{"compound": "appearance of F⁺ from gaseous GeF4(NH3) under electron impact (co-products: GeF3(NH3) + 2 e⁻)", "method": "B2GP-PLYP-D3(BJ)//ωB97X-D3(BJ)", "remark": "not checked against measurements", "thermochemical onset at 0 K [eV]": 22.74}